First-principles data

1. Pb₅S₄Se in R3m: hybrid DFT (HSE06) cell volume per atom 30.1 Å^3/atom
2. Ga₄NP₂Sb in P3m1: HISS cell volume per atom 19.5 Å^3/atom
3. AsSAt in P2₁/m: hybrid DFT (HSE06) cell volume per atom 33.6 Å^3/atom
4. PbSiTeO6 in P312: SevenNet-0 (machine-learned potential) cell volume per atom 13.5 Å^3/atom